Hf₄SiN₃ (P6₃/mmc, #194), neutral V_Hf center (6-fold site), supercell of 48 atoms; HSE06 (remark: doubtful); electronic density of states near the Fermi level (within about 0.4 eV): 0.214 states/eV per atom
LiBaSb (P63/mmc), neutral Li vacancy, 24-atom cell, from the pure elements; HSE06 (remark: doubtful: it includes the strain energy of another functional's geometry); formation energy: 1.8 eV